Computed values

According to DFT (r2SCAN), a (10-10)-oriented slab of OZn (approximately 14 Å thick, with Mg on the outermost Zn sites) has an electron affinity of 3.8 eV. According to revPBE, rutile O2V has a density of states within about 0.2 eV of the Fermi level of 0.470 states/eV per atom, a spin polarisation near the Fermi level of 96.22 % and a largest spin moment on one atom of 1.029 μB. According to DFT-PBEsol, a neutral V interstitial in alpha-Sr2VO4 (space group I4/mmm) (35-atom cell, from the pure elements) has a defect formation energy of 4.5 eV. According to DFT (r2SCAN), La3Y3Ta2O14 (space group Pm) has an energy of formation of -3.7 eV per atom. According to DFT (LDA), a 2D sheet of 1T-Se2Sn (2-layer slab) has a cleavage energy of 0.2 J/m². According to SevenNet-l3i5 (machine-learned potential), the neutral point defect Li_i in Te2Zr (space group P-3m1) (27-site supercell, μ_Te at the Te-rich limit) (remark: doubtful: it includes the strain energy of another functional's geometry) has a defect formation energy of -1.1 eV. At the DFT-PBEsol level, AsF6Na (space group Fm-3m) shows a volume of 17 Å³ per atom. At the BLYP level, a (100) slab of theta-Al2O3 (5.8 Å thick layer) shows a calculated band gap of 4.4 eV. Measurements on bulk Al2O3 (θ, C2/m) find a band gap of 7.4 eV.